r2SCAN run on Zr2Pd9Sb in P4/mmm finished: real permittivity ε′ at 633 nm = 14, imaginary part of the dielectric function at 633 nm = 30